DFT results

Q: What does HSE06 give for SrAuBi (11-20) [P6_3mc] (9.6 Å film)?
A: The ionization energy is 3.50 eV.

Task: estimate the HSE06 result for CsSnSbBr6 (11-20) [P312] (7.4 Å film).
Answer: calculated band gap 3.67 eV

Q: What does HSE06 give for Ba4Sr4SiGe3 [P-43m]?
A: The energy of formation is -0.50 eV/atom.

Task: estimate the HSE06 result for the (010) surface of AgZnInSe3 [Cm] (4.1 Å film).
Answer: surface energy 0.24 J/m2